compound  case  method  remark  Ti(3d) character of the attached electron's orbital in the anion's rearranged structure [%]  Ti(4s) character of the attached electron's orbital in the anion's rearranged structure [%]  excess-electron MO character beyond the occupied free-atom AO shells in the rearranged anion [%]  r.m.s. radius of the captured electron's orbital in the anion after structural rearrangement [Å]
gaseous TiEtCl  name: chloro(ethyl)titanium  ωB97M-V//ωB97X-D3(BJ)  a ground state's spin is unsure  82  5  9  1.5